Computed values

crystal	theory	remark	energy of substitutional Mo above the most favourable Mo configuration there [eV]	excess energy of the Mo_Ru–V_Ru defect complex over the most favorable Mo state there [eV]	energy difference between the Mo interstitial or interstitialcy and the most stable state of Mo there [eV]
Mo diffusion along the (21-31) twin boundary in hcp Ru	r²SCAN	this method missed its lab check	0.00	1.35	1.72